Computed values

non-crystalline InGaZnO₄, Ga atom (bonded to 4 O; to 5 O without the defect; 3.22 Å from the defect) at an O vacancy holding one H (charge -1; as H on metal; the missing O was bonded to 1 In, 1 Ga and 1 Zn; nearest metals Ga at 1.8 Å, Zn at 2.1 Å, In at 2.6 Å, Zn at 2.7 Å and Zn at 3.3 Å) by DFT-r2SCAN (remark: such values missed their lab check; a learned potential made the glass; it may ionize in a larger cell; metals trap two of the electrons, and in HSE06 such forms are almost never as stable as charge +1; includes a lasting rearrangement of the glass) => quadrupole coupling C_Q of ⁷¹Ga 17.9 MHz, field-gradient asymmetry η 0.77